{"compound": "C14H17NO2S3", "space_group": "#2", "method": "r2SCAN+rVV10", "C 2p orbital occupancy per atom": 2.9, "mean energy of the filled carbon 2p states measured from the valence band edge [eV]": -4.90, "H 1s orbital occupancy per atom": 0.7, "mean energy of the filled hydrogen 1s states measured from the valence band edge [eV]": -5.26, "O 2p orbital occupancy per atom": 4.8, "mean energy of the filled oxygen 2p states measured from the valence band edge [eV]": -4.08}
{"compound": "Zr5Ga2Si2", "space_group": "Cmce", "method": "r2SCAN meta-GGA", "Si 3p orbital occupancy per atom": 2.9, "barycentre of the filled part of the Si 3p band referenced to the Fermi energy [eV]": -3.03}